First-principles data

crystal & space group & functional & result \\
\hline
Bi$_{24}$RhSb$_{7}$Se$_{48}$ & Cm & r2SCAN+rVV10 & magnetization M 0.00 μ_B/atom \\
(103) Ta$_{2}$NbC$_{3}$ surface & Immm & r²SCAN & surface energy per unit area 1.68 J m⁻² \\